Compound  Case  Method  Remark  Result
SiH3(NMe2) adsorbed on hydroxylated β-Ga2O3(010), with 5.8 terminal OH and 5.8 bridging OH per nm²  non-dissociative adsorption, θ = 0.73 nm⁻²  rev-vdW-DF2//r2SCAN+rVV10  not checked against measurements  adsorption energy E_ads (negative = exothermic) -0.66 eV
dissociative electron attachment to gas-phase SbClBr yielding Cl⁻ and SbBr  -  r2SCAN-D4//ωB97X-D3(BJ)  not checked against measurements  thermochemical reaction threshold ΔE(0 K) -0.33 eV